Computed values

crystal & case & theory & remark & result \\
\hline
bare m-HfO2(001) surface & ordered monolayer of the sulfonic acid C8H18O3S (R-SO3H → RSO3* + H*, R = octyl, H* on a surface anion), 2.53 molecules per nm², 2 per cell & optB88-vdW on rev-vdW-DF2 geometries & not checked against measurements; includes a rearrangement of the surface & ΔE_rxn per molecule (vs uncoated surface + gas, negative if favourable) -3.90 eV \\
bare Cu(111) & ordered monolayer of the alkyne C12H5F17 (R-C≡CH → RCC* + ½ H2, R = 1H,1H,2H,2H-perfluorodecyl), 3.64 molecules per nm², 2 per cell & rev-vdW-DF2 & not checked against measurements & ΔE_rxn per molecule (vs uncoated surface + gas, negative if favourable) -1.30 eV; grafting energy per unit area from the vapour onto the ungrafted surface (negative = favourable) -4.7 eV/nm²; surface work function prior to functionalisation 5.05 eV \\
TiO2 (anatase, (101) surface, no adsorbates) & ordered monolayer of the amine C6H7N (R-NH2 → RNH2*, R = phenyl), 5.17 molecules per nm², 2 per cell & optB88-vdW on rev-vdW-DF2 geometries & not checked against measurements & ΔE_rxn per molecule (vs uncoated surface + gas, negative if favourable) -1.24 eV \\
clean (0001) facet of α-phase Al2O3 & ordered monolayer of the thiol C6HF5S (R-SH → RS* + H*, R = pentafluorophenyl, H* on a surface anion), 2.04 molecules per nm², 2 per cell & rev-vdW-DF2 & not checked against measurements; a surface atom has sunk, which raises the work function, and another form may be as low & ΔE_rxn per molecule (vs uncoated surface + gas, negative if favourable) -2.13 eV; grafting energy per unit area from the vapour onto the ungrafted surface (negative = favourable) -4.4 eV/nm² \\